compound  symmetry  functional  result
FrCrC2O6  R-3  hybrid DFT (HSE06)  theoretical VBM–CBM gap 4.65 eV
InCu4Mg  F-43m  DFT (r2SCAN)  ω_p 6.92 eV; RMS Fermi velocity 7.74 ×10⁵ m/s; resistivity–mean free path product (ρλ) 8.56 ×10⁻¹⁶ Ω m²